Relaxed structures from a DFT study of an As vacancy near the interface of Al2O3 on In0.5Ga0.5As(110)

They can include metastable forms and reference structures, such as a clean host or a free molecule. Learned potentials proposed many of the starting structures, and made any amorphous part.

A periodic cell (Al60As53Ga30H4In24O90, charge -2, net moment 1 μB), relaxed in r2SCAN:
261
Lattice="11.849 0 0 0 12.4576 0 0.4713 -0.3127 30.4117" pbc="T T T"
As 1.668 4.179 0.213
As 1.639 8.307 0.246
As 7.356 8.418 0.203
As 1.67 0.062 0.333
As 7.638 4.388 0.48
Ga 3.094 6.257 0.549
As 7.834 0.044 0.748
Ga 9.142 2.327 0.677
Ga 8.839 6.576 0.681
Ga 8.918 10.205 0.704
Ga 2.805 2.163 0.935
Ga 2.736 10.374 0.9
H 8.723 0.158 1.97
In 0.246 4.197 2.436
In 0.158 0.021 2.501
In 0.268 8.296 2.499
In 6.069 8.287 2.495
In 5.983 -0.022 2.634
In 6.066 4.264 2.595
As 10.43 6.269 2.565
As 10.461 10.338 2.616
As 4.515 2.136 2.675
As 4.411 6.267 2.657
As 4.436 10.347 2.666
As 10.482 2.146 2.757
As 1.746 -0.006 4.644
As 1.746 4.167 4.635
As 7.671 8.284 4.605
Ga 9.046 10.358 4.648
As 7.65 -0.025 4.698
Ga 3.111 2.085 4.731
As 7.693 4.151 4.671
Ga 3.132 6.228 4.734
Ga 9.074 6.229 4.673
As 1.74 8.284 4.709
Ga 3.095 10.364 4.748
Ga 9.044 2.057 4.759
In 0.17 -0.039 6.738
In 0.162 4.091 6.724
In 6.108 8.246 6.721
As 10.421 10.338 6.697
In 6.095 -0.048 6.813
As 4.501 2.039 6.79
As 10.408 2.023 6.82
In 6.118 4.115 6.781
As 4.494 6.178 6.786
As 10.425 6.18 6.768
In 0.168 8.261 6.819
As 4.495 10.322 6.783
As 1.764 -0.079 8.826
As 1.742 4.047 8.827
Ga 3.091 6.128 8.818
As 7.718 8.231 8.796
Ga 3.12 10.301 8.844
Ga 9.08 10.317 8.757
As 7.708 -0.069 8.881
Ga 3.147 1.988 8.869
Ga 9.091 1.994 8.908
As 7.728 4.077 8.868
Ga 9.09 6.162 8.87
As 1.742 8.216 8.958
As 4.506 6.071 10.818
In 6.068 8.155 10.835
As 4.574 10.292 10.834
As 10.432 10.281 10.793
As 4.526 1.945 10.946
In 0.179 4.034 10.945
In 6.126 4.008 10.946
In 6.191 -0.107 11.027
As 10.438 1.947 10.986
As 10.406 6.1 10.998
In 0.223 12.338 10.954
In 11.992 8.201 11.111
Ga 3.228 6.068 12.893
As 7.595 8.063 12.916
Ga 9.165 10.015 12.888
Ga 3.326 10.356 12.933
As 1.839 -0.13 13.03
Ga 3.154 1.952 13.025
As 1.792 4.053 13.021
Ga 9.073 1.854 13.08
As 7.662 3.922 13.074
Ga 8.98 6.02 13.072
As 1.983 8.24 13.136
As 7.793 12.192 13.109
In 10.636 9.363 14.945
In 11.799 11.949 14.891
As 10.612 1.868 15.007
In 11.898 4.141 15.012
As 4.494 6.036 14.983
As 4.719 10.332 14.997
As 10.395 6.336 15.062
In 6.082 8.114 15.059
As 4.516 1.879 15.152
In 6.072 3.939 15.183
In 6.378 -0.074 15.355
As 1.329 8.352 15.524
Ga 2.529 6.252 16.427
Ga 2.839 10.106 16.499
Ga 9.061 10.049 16.876
Ga 2.856 1.922 16.984
As 7.958 3.683 17.047
Ga 8.956 5.92 17.002
As 1.654 12.248 16.959
Ga 9.664 1.659 17.292
As 1.455 4.16 17.267
As 7.5 7.901 17.254
As 7.953 -0.176 17.439
H 3.141 9.344 17.972
O 3.197 6.702 18.174
H 7.249 3.739 18.405
O 10.399 9.891 18.381
O 10.815 2.804 18.479
O 3.389 1.463 18.91
O 9.927 5.519 18.889
O 10.509 0.465 19.02
O 4.854 4.13 19.027
Al 11.298 4.427 19.104
Al 3.618 5.35 19.248
Al 10.97 11.311 19.231
Al 2.108 0.139 19.29
Al 3.722 8.002 19.269
O 5.112 9.118 19.483
Al 6.977 8.455 19.58
O 8.008 9.877 19.69
Al 9.689 9.1 19.791
O 0.768 11.189 19.787
O 8.72 7.674 19.942
Al 11.173 1.811 19.966
Al 3.958 2.752 19.965
O 6.239 11.614 20.048
O 2.701 4.121 20.2
Al 6.156 4.084 20.242
O 3.2 11.268 20.204
O 1.105 1.362 20.273
O 5.875 2.358 20.345
Al 8.933 6.031 20.255
O 4.43 6.618 20.255
O 2.184 8.39 20.257
Al 4.856 10.632 20.346
O 0.652 5.728 20.404
O 7.26 5.433 20.476
Al 1.874 10.12 20.555
Al 6.281 0.739 20.714
O 11.227 8.529 20.737
Al 8.05 11.232 20.729
O 10.955 3.605 20.761
O 10.031 10.761 20.797
Al 0.752 7.409 20.919
O 8.011 0.567 21.088
O 6.585 7.986 21.33
Al 5.764 6.385 21.444
Al 1.594 4.621 21.475
O 10.649 1.181 21.681
O 3.528 2.18 21.661
Al 1.848 1.793 21.798
O 5.292 4.569 21.759
O 9.776 5.929 21.878
Al 11.154 9.96 21.999
O 5.235 0.445 22.055
O 4.958 10.214 22.107
Al 8.991 1.416 22.223
Al 10.191 4.21 22.243
O 1.178 9.962 22.171
O 7.73 10.495 22.373
O 1.117 3.199 22.523
Al 6.429 9.26 22.522
O 8.734 3.148 22.604
O 2.56 5.449 22.696
O 0.534 7.086 22.724
O 1.402 0.5 22.954
Al 4.806 1.99 22.977
Al 10.588 7.166 22.992
Al 11.453 0.429 23.06
O 5.093 6.627 23.055
O 10.39 8.895 23.213
Al 4.751 11.64 23.232
Al 4.27 5.038 23.256
O 11.033 11.25 23.323
O 8.92 0.446 23.705
O 11.118 4.391 23.718
Al 1.956 9.674 23.73
O 2.865 8.185 23.824
O 6.439 1.984 23.877
Al 1.932 6.625 23.91
Al 7.951 11.386 23.924
O 4.269 3.44 24.011
O 4.074 0.753 24.133
Al 7.591 3.312 24.104
O 3.197 10.911 24.126
O 6.132 8.711 24.15
O 6.257 11.712 24.175
Al 0.451 2.997 24.296
O 11.162 1.563 24.369
Al 4.507 7.638 24.364
Al 2.335 0.569 24.481
O 6.904 4.769 24.621
O 10.108 6.704 24.619
Al 10.707 10.05 24.626
O 2.055 2.249 24.934
O 3.59 6.021 24.877
O 0.673 9.664 24.911
O 8.866 10.303 24.958
Al 9.476 1.286 25.241
Al 6.014 0.683 25.276
O 8.811 2.938 25.346
Al 11.222 5.335 25.262
O 0.899 6.389 25.393
Al 3.686 2.803 25.551
O 12.078 3.841 25.851
Al 6.542 8.488 25.872
O 2.059 -0.184 26.032
O 7.717 0.506 25.974
Al 3.326 11.046 25.974
O 7.516 7 26.056
O 4.823 8.128 26.091
Al 9.265 7.017 26.155
O 5.006 1.819 26.32
Al 6.841 5.301 26.266
O 4.943 11.478 26.277
O 10.775 10.318 26.416
Al 3.774 5.603 26.611
O 2.974 3.989 26.715
O 2.554 9.662 26.742
O 10.205 5.651 26.767
Al 0.689 9.885 26.757
Al 8.953 10.087 26.781
O 10.06 1.434 26.89
O 7.118 9.803 26.886
O 5.361 5.409 27.056
Al 1.183 6.785 27.146
Al 8.987 3.053 27.165
Al 1.306 3.646 27.246
O 9.439 8.361 27.267
O 2.901 6.946 27.425
O 7.735 4.325 27.468
Al 3.753 8.545 27.48
O 12.148 8.239 27.574
Al 5.762 10.745 27.667
Al 7.943 0.363 27.755
O 0.945 1.966 27.806
Al 1.753 0.293 27.852
O 0.639 11.307 27.926
O 9.053 11.446 27.945
O 0.741 5.25 27.959
Al 4.959 1.221 28.077
O 3.41 0.517 28.215
O 6.284 -0.112 28.279
Al 11.078 1.816 28.294
O 8.025 2.024 28.298
O 10.407 3.501 28.305
Al 10.851 5.197 28.366
O 4.744 9.577 28.431
Al 10.652 8.233 28.614
Al 10.794 11.377 28.622
Al 6.933 3.363 28.862
O 5.414 2.593 29.008
O 10.93 0.486 29.345
O 10.492 6.6 29.352
O 10.579 9.786 29.452
H 4.642 5.956 29.817

A periodic cell (Al60As53Ga30H4In24O90, charge -3), relaxed in r2SCAN:
261
Lattice="11.849 0 0 0 12.4576 0 0.4713 -0.3127 30.4117" pbc="T T T"
As 1.662 4.09 0.153
As 1.651 8.202 0.184
As 7.386 8.257 0.177
As 1.656 12.397 0.309
As 7.837 4.155 0.447
Ga 3.111 6.151 0.488
Ga 9.097 1.912 0.656
Ga 8.926 6.459 0.677
Ga 8.954 10.042 0.714
Ga 2.773 10.26 0.812
As 7.744 12.285 0.798
Ga 2.773 2.057 0.869
H 8.545 12.298 2.083
In 0.25 4.091 2.382
In 0.305 8.187 2.449
In 6.135 4.129 2.525
In 6.086 8.173 2.479
In 0.199 12.319 2.51
As 10.507 1.992 2.64
As 4.472 2.077 2.621
As 4.45 6.127 2.578
As 10.463 6.167 2.565
As 4.425 10.216 2.614
As 10.464 10.208 2.621
In 5.864 12.359 2.724
As 7.684 4.042 4.637
As 1.707 4.06 4.598
As 1.757 8.16 4.634
As 7.649 8.174 4.599
As 1.744 12.338 4.643
Ga 3.083 1.994 4.713
Ga 9.023 1.951 4.677
Ga 3.146 6.095 4.672
Ga 9.064 6.124 4.662
Ga 3.092 10.246 4.72
Ga 9.02 10.247 4.651
As 7.619 12.333 4.691
As 10.371 1.928 6.742
In 0.131 4.003 6.719
As 4.469 6.07 6.734
As 10.386 6.089 6.742
In 6.07 8.15 6.729
In 0.137 8.164 6.718
As 10.384 10.244 6.684
In 0.139 12.32 6.741
As 4.454 1.949 6.766
In 6.086 4.01 6.755
As 4.474 10.236 6.751
In 6.055 12.328 6.826
As 1.693 3.971 8.822
As 7.661 3.999 8.84
Ga 3.064 6.053 8.791
As 1.721 8.138 8.793
As 7.656 8.153 8.803
Ga 3.09 10.22 8.831
Ga 9.031 10.233 8.771
As 1.713 12.295 8.826
Ga 3.093 1.904 8.872
Ga 9.017 1.913 8.859
Ga 9.027 6.08 8.857
As 7.652 12.301 8.881
As 4.417 6.039 10.826
As 10.368 10.182 10.792
As 4.48 1.864 10.93
As 10.346 1.879 10.932
In 6.028 3.967 10.93
In 11.926 3.977 10.941
As 10.352 6.078 10.936
In 6.007 8.111 10.878
As 4.465 10.217 10.869
In 0.175 8.151 10.951
In 11.975 12.257 10.957
In 6.129 12.241 11.063
Ga 2.982 6.182 12.851
Ga 3.051 10.168 12.928
Ga 8.96 1.811 13.048
Ga 3.058 1.891 13.002
As 7.565 3.902 13.049
As 1.737 4.02 12.969
Ga 8.909 5.994 13.027
As 7.526 8.04 12.978
Ga 9.217 9.918 13.012
As 1.729 12.276 13.026
As 1.564 8.194 13.141
As 7.738 12.1 13.149
As 10.556 1.879 14.92
In 11.679 11.908 14.923
In 11.901 4.122 14.997
As 4.249 6.073 14.966
As 10.364 6.289 14.987
In 10.923 9.121 14.965
As 4.463 10.248 15.026
As 4.419 1.857 15.13
In 5.875 3.999 15.116
In 5.929 8.083 15.104
In 6.22 12.287 15.374
Ga 2.361 6.435 16.571
Ga 2.667 9.999 16.708
Ga 9.149 10.114 16.747
As 0.873 8.354 16.847
As 7.828 3.775 16.944
Ga 8.896 5.98 16.932
Ga 2.764 1.933 16.979
As 1.573 12.26 16.995
Ga 9.444 1.781 17.104
As 7.468 7.949 17.236
As 1.406 4.177 17.293
As 7.913 -0.153 17.408
O 3.343 6.723 18.215
H 3.387 9.447 18.162
O 10.64 2.716 18.386
H 7.229 3.77 18.351
O 10.399 9.944 18.364
O 9.89 5.496 18.809
O 3.413 1.488 18.908
Al 11.191 4.318 18.903
O 10.426 0.416 19.147
O 4.925 4.162 19.052
Al 11.032 11.323 19.211
Al 2.129 0.174 19.288
Al 3.72 5.405 19.299
Al 3.807 8.054 19.303
Al 7.035 8.479 19.597
O 5.22 9.138 19.582
O 8.049 9.901 19.717
Al 9.733 9.131 19.773
O 0.813 11.217 19.825
Al 11.135 1.797 19.913
Al 4 2.78 19.941
O 8.779 7.691 19.899
O 6.292 11.652 20.067
O 1.101 1.406 20.24
O 2.779 4.166 20.207
Al 8.99 6.051 20.215
O 3.258 11.327 20.244
Al 6.207 4.118 20.279
O 4.52 6.658 20.32
O 2.296 8.442 20.34
O 5.916 2.395 20.383
Al 4.911 10.674 20.375
O 7.324 5.454 20.506
O 0.762 5.82 20.494
O 10.962 3.624 20.643
Al 1.943 10.164 20.569
Al 6.336 0.773 20.72
Al 8.135 11.273 20.727
O 11.263 8.554 20.774
O 10.066 10.766 20.816
Al 0.835 7.484 20.929
O 8.059 0.61 21.103
O 6.702 8.007 21.389
Al 1.674 4.69 21.469
Al 5.857 6.425 21.489
O 3.551 2.209 21.646
O 10.696 1.266 21.707
Al 1.859 1.845 21.751
O 5.37 4.604 21.815
O 9.854 5.969 21.839
Al 11.19 10 21.996
O 5.299 0.5 22.079
Al 9.037 1.476 22.217
Al 10.286 4.25 22.167
O 1.21 10.019 22.182
O 5.012 10.269 22.151
O 7.764 10.563 22.393
O 1.151 3.255 22.497
Al 6.487 9.306 22.538
O 8.801 3.216 22.587
O 2.615 5.489 22.738
O 0.597 7.189 22.77
O 1.444 0.558 22.938
Al 4.838 2.063 22.939
Al 11.502 0.475 23.047
Al 10.644 7.227 22.953
O 5.156 6.682 23.094
O 10.422 8.949 23.233
Al 4.321 5.099 23.279
O 11.064 11.306 23.329
Al 4.804 11.704 23.254
O 8.951 0.513 23.709
O 11.165 4.43 23.689
Al 1.978 9.726 23.728
O 6.499 2.089 23.851
Al 1.975 6.691 23.917
O 2.915 8.256 23.868
Al 7.982 11.45 23.928
O 4.31 3.493 24.016
O 4.122 0.831 24.137
Al 7.675 3.409 24.067
O 3.2 10.996 24.131
O 6.173 8.782 24.182
O 6.292 11.799 24.231
Al 0.5 3.047 24.268
O 11.22 1.607 24.369
Al 4.556 7.702 24.39
Al 2.384 0.596 24.46
O 6.974 4.837 24.639
O 10.144 6.748 24.589
Al 10.735 10.105 24.619
O 2.089 2.28 24.94
O 3.643 6.086 24.904
O 0.721 9.752 24.938
O 8.878 10.368 24.978
Al 6.121 0.852 25.205
Al 9.553 1.351 25.212
Al 11.26 5.387 25.225
O 8.872 2.999 25.333
O 0.936 6.443 25.401
Al 3.721 2.832 25.533
O 12.118 3.891 25.834
Al 6.576 8.56 25.9
O 2.079 -0.138 26.038
O 7.766 0.595 25.965
Al 3.315 11.055 25.973
O 7.551 7.065 26.071
Al 9.305 7.074 26.125
O 4.849 8.215 26.128
O 5.061 1.857 26.309
Al 6.884 5.364 26.279
O 4.913 11.403 26.339
O 10.789 10.355 26.4
Al 3.817 5.654 26.623
O 3.027 4.027 26.711
O 10.235 5.695 26.741
O 2.533 9.74 26.847
Al 0.673 9.979 26.785
Al 8.997 10.143 26.794
O 10.128 1.478 26.868
O 7.161 9.853 26.946
Al 9.019 3.099 27.142
O 5.406 5.473 27.074
Al 1.215 6.853 27.144
Al 1.353 3.708 27.221
O 9.473 8.404 27.268
O 2.933 6.997 27.432
O 7.767 4.357 27.474
Al 3.769 8.602 27.523
O 12.173 8.307 27.586
Al 7.936 0.396 27.723
Al 5.765 10.753 27.713
Al 1.786 0.373 27.804
O 0.968 2.023 27.803
O 0.78 5.3 27.945
O 0.527 11.506 27.953
O 9.091 11.524 27.972
Al 4.991 1.262 28.057
O 3.414 0.634 28.241
Al 11.114 1.904 28.242
O 6.298 -0.08 28.277
O 8.082 2.041 28.275
O 10.431 3.553 28.309
Al 10.89 5.25 28.331
O 4.775 9.581 28.527
Al 10.68 8.281 28.61
Al 10.747 11.519 28.77
Al 6.99 3.37 28.852
O 5.467 2.624 28.992
O 10.54 6.636 29.339
O 10.73 0.742 29.49
O 10.598 9.846 29.463
H 4.642 5.84 29.741

A periodic cell (Al60As53Ga30H4In24O90, charge -3), relaxed in r2SCAN:
261
Lattice="11.849 0 0 0 12.4576 0 0.4713 -0.3127 30.4117" pbc="T T T"
As 1.68 4.284 0.243
As 1.653 8.405 0.208
As 7.332 8.455 0.191
As 1.68 0.182 0.309
As 7.735 0.037 0.417
Ga 9.644 2.721 0.517
As 7.645 4.364 0.485
Ga 3.096 6.357 0.563
Ga 8.763 6.576 0.637
Ga 8.86 10.294 0.633
Ga 2.841 2.273 0.928
Ga 2.732 10.479 0.873
H 8.779 0.714 1.306
In 0.112 0.138 2.435
In 0.203 8.404 2.408
In 6.091 0.067 2.459
In 0.244 4.297 2.455
As 10.39 6.354 2.53
In 6.037 8.388 2.466
In 6.048 4.34 2.555
As 4.448 10.485 2.626
As 10.413 10.455 2.552
As 4.538 2.191 2.675
As 4.407 6.357 2.671
As 10.461 2.254 2.804
As 1.7 0.107 4.592
As 7.644 0.109 4.614
As 1.733 4.282 4.646
Ga 9.03 6.351 4.632
As 1.697 8.407 4.613
As 7.64 8.416 4.587
Ga 9.025 10.488 4.597
Ga 3.087 2.183 4.698
As 7.652 4.275 4.659
Ga 3.092 6.355 4.718
Ga 3.063 10.489 4.677
Ga 9.014 2.195 4.761
In 0.12 0.1 6.678
In 6.048 0.099 6.695
In 0.113 4.248 6.708
In 6.054 4.257 6.74
As 10.352 6.317 6.747
In 0.105 8.396 6.693
In 6.062 8.391 6.692
As 4.453 10.467 6.722
As 10.363 10.48 6.674
As 4.443 2.18 6.781
As 10.364 2.168 6.832
As 4.448 6.329 6.781
Ga 8.996 10.459 8.725
As 1.722 0.085 8.766
As 7.613 0.077 8.806
Ga 3.045 2.189 8.837
As 1.685 4.267 8.826
Ga 3.084 6.337 8.834
Ga 8.992 6.294 8.841
As 1.678 8.389 8.809
As 7.639 8.375 8.801
Ga 3.076 10.447 8.77
Ga 8.994 2.146 8.88
As 7.612 4.213 8.868
In 11.966 0.048 10.829
In 5.952 0.097 10.843
As 4.458 10.411 10.813
As 10.315 10.46 10.778
In 11.922 4.195 10.908
As 4.479 6.323 10.89
As 10.334 6.292 10.947
In 11.936 8.39 10.913
As 4.343 2.143 10.957
As 10.325 2.12 10.957
In 6.017 4.194 10.97
In 6.135 8.395 10.958
Ga 3.055 10.375 12.824
Ga 3.04 6.254 12.885
Ga 9.092 10.784 12.942
As 1.577 -0.116 13.005
As 7.457 0.195 12.96
As 1.701 4.154 12.979
As 1.664 8.317 13.017
Ga 2.944 1.998 13.055
Ga 8.954 2.154 13.055
As 7.591 4.257 13.104
Ga 8.993 6.358 13.066
As 7.75 8.517 13.076
In 11.218 11.529 14.424
As 10.577 1.797 14.897
As 4.468 10.424 14.87
In 11.927 4.083 15.03
As 4.317 6.21 14.996
In 5.958 8.28 15.011
In 5.858 4.075 15.132
As 10.528 6.374 15.057
In 6.128 0.011 15.231
As 4.274 1.972 15.221
In 11.909 8.814 15.15
Ga 2.568 6.433 16.73
Ga 3.018 10.378 16.824
As 7.878 3.846 16.913
As 1.349 12.272 16.919
Ga 9.057 6.012 16.975
Ga 9.522 1.832 17.088
Ga 2.594 1.984 17.09
As 7.48 7.957 17.193
As 1.371 4.229 17.344
As 1.473 8.497 17.313
As 7.734 0.084 17.359
Ga 8.528 10.248 17.51
H 4.087 10.661 17.967
O 10.345 9.949 18.231
H 7.314 3.894 18.322
O 3.603 6.528 18.336
O 10.678 2.628 18.44
Al 11.399 11.369 18.515
O 9.932 5.468 18.84
O 3.387 1.381 18.875
Al 11.214 4.247 19.035
O 10.471 0.212 19.099
O 5.03 3.976 19.138
Al 2.144 0.023 19.276
Al 3.84 5.194 19.423
O 8.064 9.905 19.5
Al 3.879 7.769 19.57
Al 7.078 8.405 19.625
O 5.169 8.967 19.561
O 0.804 11.022 19.706
Al 9.906 9.122 19.772
Al 11.116 1.598 19.944
O 8.84 7.704 19.922
Al 4.056 2.583 19.987
O 6.268 11.483 20.049
O 1.097 1.237 20.249
O 2.821 3.987 20.223
Al 9.017 6.032 20.248
Al 4.856 10.549 20.333
O 3.198 11.204 20.277
O 5.97 2.201 20.421
Al 6.289 3.927 20.401
O 2.368 8.277 20.431
O 7.368 5.35 20.52
O 0.776 5.635 20.461
O 4.563 6.426 20.515
Al 1.889 10.009 20.569
O 10.904 3.494 20.692
O 11.39 8.468 20.683
Al 6.344 0.567 20.781
Al 8.222 11.093 20.803
Al 0.86 7.306 20.944
O 9.947 10.504 20.954
O 8.07 0.419 21.136
O 6.712 7.894 21.377
Al 1.698 4.519 21.488
Al 5.964 6.246 21.6
O 10.66 1.103 21.715
O 3.554 2.031 21.658
Al 1.851 1.68 21.773
O 9.851 5.862 21.845
O 5.487 4.42 21.912
Al 11.198 9.874 22.027
O 5.255 0.307 22.086
O 4.953 10.098 22.105
Al 10.209 4.111 22.207
O 1.21 9.897 22.196
Al 9.008 1.319 22.275
O 7.714 10.384 22.395
O 1.141 3.106 22.491
O 8.729 3.062 22.597
Al 6.418 9.176 22.557
O 2.664 5.335 22.717
O 0.599 6.991 22.742
O 1.403 0.415 22.953
Al 4.819 1.855 23.01
Al 10.659 7.067 22.997
Al 11.459 0.337 23.091
O 5.217 6.509 23.168
O 10.47 8.783 23.236
Al 4.75 11.514 23.265
Al 4.365 4.925 23.353
O 11.069 11.158 23.366
O 8.938 0.339 23.749
O 11.131 4.287 23.687
O 2.903 8.069 23.839
Al 1.981 9.558 23.753
O 6.453 1.856 23.892
Al 1.983 6.503 23.921
Al 7.964 11.282 23.947
O 4.273 3.307 24.039
O 4.063 0.633 24.146
Al 7.586 3.197 24.121
O 6.114 8.65 24.185
O 3.215 10.789 24.151
O 6.271 11.599 24.197
Al 0.455 2.898 24.291
O 11.168 1.467 24.401
Al 4.528 7.537 24.414
Al 2.321 0.478 24.489
O 6.871 4.645 24.638
O 10.094 6.577 24.574
Al 10.746 9.957 24.657
O 2.051 2.158 24.935
O 3.618 5.905 24.914
O 0.688 9.536 24.934
O 8.9 10.184 24.956
Al 11.229 5.236 25.243
Al 6.025 0.55 25.334
Al 9.475 1.169 25.319
O 8.815 2.832 25.347
O 0.914 6.287 25.377
Al 3.674 2.692 25.584
O 12.085 3.757 25.83
Al 6.543 8.389 25.895
O 7.724 0.4 26.025
O 7.511 6.897 26.034
Al 3.319 10.98 26.002
O 2.028 12.18 26.029
Al 9.262 6.928 26.106
O 4.844 7.995 26.137
O 5.014 1.73 26.333
Al 6.83 5.204 26.277
O 4.948 11.4 26.271
O 10.81 10.28 26.468
O 2.948 3.877 26.744
Al 3.765 5.482 26.657
O 10.24 5.621 26.741
O 2.594 9.542 26.718
Al 0.747 9.766 26.769
Al 8.928 9.993 26.768
O 7.105 9.712 26.882
O 10.037 1.345 26.975
O 5.357 5.287 27.089
Al 1.182 6.679 27.132
Al 8.98 2.964 27.167
O 9.444 8.279 27.204
Al 1.256 3.536 27.261
O 2.897 6.843 27.441
O 7.743 4.263 27.468
Al 3.764 8.442 27.509
O 12.148 8.131 27.557
Al 5.761 10.671 27.667
Al 1.708 0.217 27.921
Al 7.958 0.282 27.852
O 0.893 1.892 27.881
O 9.027 11.325 27.91
O 0.73 5.163 27.958
O 0.745 11.131 27.951
Al 4.95 1.153 28.094
O 3.395 0.446 28.169
O 10.391 3.477 28.192
O 6.251 -0.183 28.272
O 7.983 1.978 28.298
Al 10.834 5.142 28.343
O 4.745 9.506 28.436
Al 11.013 1.751 28.506
Al 10.82 11.203 28.455
Al 10.636 8.145 28.578
Al 6.919 3.311 28.872
O 5.392 2.533 29.033
O 10.982 0.227 29.279
O 10.455 6.534 29.336
O 10.555 9.683 29.404
H 4.657 6.06 29.839
